Crystal & Functional & Remark & Nearest-neighbor Ge-Ge distance [angstrom] \\
\hline
Σ37 (610)[001] symmetric tilt grain boundary in diamond-cubic Ge & DFT (r2SCAN) & may depend on the cell's size & 2.40 \\